{"compound": "Pt (platinum)", "space_group": "Fm3̄m", "system": "freestanding 3.05 nm thick membrane with (110) surface orientation, made, 22 monolayers", "method": "RPBE on rescaled PBEsol geometries", "density of states at the Fermi level [states/(eV atom)]": 2.27}
{"compound": "Mo (molybdenum)", "space_group": "Im3̄m", "system": "freestanding 1.1 nm thick membrane with (100) surface orientation, made, 7 atomic layers thick, top surface covered by an ordered hydrogen overlayer at 10.1 atoms nm⁻²", "method": "RPBE on rescaled r2SCAN geometries", "Fermi-level DOS normalized per conductor atom [states/(eV atom)]": 0.911}
{"compound": "Ag (metallic silver)", "space_group": "Fm3̄m", "system": "freestanding 0.24 nm thick membrane with (111) surface orientation, made, thickness of 1 atomic plane", "method": "RPBE on rescaled r2SCAN geometries", "density of states at the Fermi level [states/(eV atom)]": 0.271}
{"compound": "Rh (elemental rhodium)", "space_group": "Fm3̄m", "system": "freestanding 1.14 nm thick membrane with (100) surface orientation, made, 6 atomic layers thick, top surface covered by an ordered hydrogen overlayer at 6.9 atoms nm⁻²", "method": "PBEsol on rescaled r2SCAN geometries", "Fermi-level DOS normalized per conductor atom [states/(eV atom)]": 1.24}
{"compound": "CuAl₂ (copper dialuminide)", "space_group": "I4/mcm", "system": "random distribution of Cu on the Al sublattice, Al-site fraction 9%, overall site fraction 6.2/100", "method": "LDA on PBEsol geometries", "density of states at the Fermi level [states/(eV atom)]": 0.38}
{"compound": "TiSi2", "space_group": "Fddd", "system": "free-standing 2.34 nm thick (001) film, with a the shortest axis and c the longest, 11 atomic layers", "method": "DFT (r2SCAN)", "density of states at the Fermi level [states/(eV atom)]": 0.427}
{"compound": "Ni2Al3", "space_group": "P-3m1", "system": "antisite disorder, long-range order parameter 0.00, where 1 is ordered and 0 random", "method": "r2SCAN on PBEsol geometries", "remark": "the lattice partly rebuilt itself on relaxing; a cell changed shape, which a film might not allow", "density of states at the Fermi level [states/(eV atom)]": 0.36, "total energy per atom referenced to the perfect lattice [eV/atom]": 0.271}
{"compound": "Al₃Sc (scandium trialuminide)", "space_group": "Pm3̄m", "system": "freestanding 1.18 nm thick membrane with (111) surface orientation, made, 5 atomic layers thick, top surface covered by an ordered chlorine overlayer at 3.5 atoms nm⁻²", "method": "PBEsol on rescaled r2SCAN geometries", "Fermi-level DOS normalized per conductor atom [states/(eV atom)]": 0.451}
{"compound": "amorphous-phase HfAl", "system": "from a melt-quench simulation", "method": "r2SCAN on PBEsol geometries", "remark": "a learned potential made the glass", "N(EF) [states/(eV atom)]": 0.63, "energy above the Cmcm crystal [eV/atom]": 0.216}
{"compound": "PtAl", "space_group": "P213", "system": "free-standing 2.19 nm thick (100) film, 18 atomic layers, both faces Al/Pt-terminated and cut 0.92 Å above the next Al/Pt layer", "method": "PBEsol on rescaled r2SCAN geometries", "density of states at the Fermi level [states/(eV atom)]": 0.146}
{"compound": "IrSi (iridium monosilicide)", "space_group": "Pnma", "system": "freestanding 0.63 nm thick membrane with (001) surface orientation, made, atomic layers: 8, termination: Si on Ir (both surfaces), as-cut outer layer spacing: 0.89 Å", "method": "RPBE on rescaled r2SCAN geometries", "density of states at the Fermi level [states/(eV atom)]": 0.361}
{"compound": "PtSi (platinum monosilicide)", "space_group": "Pnma", "system": "random distribution of Pt on the Si sublattice, Si-site fraction 6%, overall site fraction 3.0/100", "method": "DFT (PBEsol)", "remark": "the perfect host distorts too", "density of states at the Fermi level [states/(eV atom)]": 0.25}
{"compound": "NiAl (nickel monoaluminide)", "space_group": "Pm3̄m", "system": "freestanding 1.21 nm thick membrane with (110) surface orientation, made, 6 atomic layers thick, top surface covered by an ordered hydrogen overlayer at 8.6 atoms nm⁻²", "method": "PBEsol on rescaled r2SCAN geometries", "Fermi-level DOS normalized per conductor atom [states/(eV atom)]": 0.423}
{"compound": "NiSi (nickel monosilicide)", "space_group": "Pnma", "system": "freestanding 0.5 nm thick membrane with (010) surface orientation, made, 3 monolayers", "method": "RPBE on rescaled r2SCAN geometries", "density of states at the Fermi level [states/(eV atom)]": 0.401}
{"compound": "Mo₂N (dimolybdenum nitride)", "space_group": "I4₁/amd", "system": "freestanding nanowire (growth direction [100], diameter 0.57 nm), Mo₆N₃ per period, 9 atoms in total", "method": "PBEsol on rescaled r2SCAN geometries", "remark": "partly reconstructed from the ideal cut", "broadened density of states at the Fermi level (EF in the band gap) [states/(eV atom)]": 0.0890}
{"compound": "Ir (iridium)", "space_group": "Fm3̄m", "system": "freestanding 0.68 nm thick membrane with (110) surface orientation, made, 5 atomic layers thick, top surface covered by an ordered nitrogen overlayer at 9.5 atoms nm⁻²", "method": "PBEsol on rescaled r2SCAN geometries", "Fermi-level DOS normalized per conductor atom [states/(eV atom)]": 1.44}